Calculated properties

Crystal	Symmetry	Method	Modulus of rigidity (G) [GPa]	E-modulus [GPa]
HfRu3	Cmcm, no. 63	r2SCAN	33	95
MnPV	P-62m, no. 189	r2SCAN+rVV10	117	286
RuOsB2	P-6m2	r2SCAN	215	535
strontium peroxide (SrO2)	Pna2_1, no. 33	r2SCAN	33	85